Simulation summary

PBEsol on HSE06 geometries predicts that Cu incorporated on the B sublattice in zincblende boron nitride (charge 0, spin 1, about C2v symmetry, nucleus: N with 3 B at 1.53 to 1.54 Å and 1 Cu at 1.82 Å, 1.82 Å from the atom with the most spin, mean of 2 alike) has an isotropic ¹⁴N hfcc of 6.93 MHz, a dipolar hyperfine coupling T of ¹⁴N (A∥ = A_iso + 2T) of 7.90 MHz, a ¹⁴N nuclear quadrupole coupling constant of 0.66 MHz and a net spin within the atom's Voronoi cell of 0.286 electrons.
HSE06 gives Ti on Al's site next to interstitial H in wurtzite AlN in P63mc (charge -2, spin 1, about Cs symmetry, nucleus: N with 3 Al at 1.81 to 1.84 Å and 1 Ti at 2.19 Å, 2.19 Å from the atom with the most spin) an isotropic ¹⁴N hfcc of -2.20 MHz, a dipolar hyperfine coupling T of ¹⁴N (A∥ = A_iso + 2T) of -0.48 MHz, a ¹⁴N nuclear quadrupole coupling constant of -0.29 MHz, a quadrupolar asymmetry parameter η_Q of 0.86, a net spin within the atom's Voronoi cell of 0.048 electrons and a s contribution to the site's PAW-sphere spin magnetisation of -0.002 electrons.
r2SCAN on HSE06 geometries predicts that the F-Mn pair (F(i)–Mn(Ga)) in α-gallium mononitride (charge +2, spin 1/2, about Cs symmetry, nucleus: N with 1 Mn at 1.56 Å and 1 Ga at 2.03 Å, 1.56 Å from the atom with the most spin) (remark: may be spin-contaminated; in a test radical the isotropic part was over 25% off the all-electron value) has an isotropic ¹⁴N hfcc of -24.6 MHz and a dipolar hyperfine coupling T of ¹⁴N (A∥ = A_iso + 2T) of -15.1 MHz.